First-principles data

Compound & Symmetry & Theory & Remark & Energy of mixing from BaCaAl8 and BaCaGa8 in the Cmmm structure [meV/atom] \\
\hline
monoclinic BaCaAl$_{7}$Ga & No. 3 & LDA & doubtful: it includes the strain energy of another functional's geometry & 4.431 \\
BaCaAl2Ga6 & C222 & LDA & doubtful: it includes the strain energy of another functional's geometry & -26.18 \\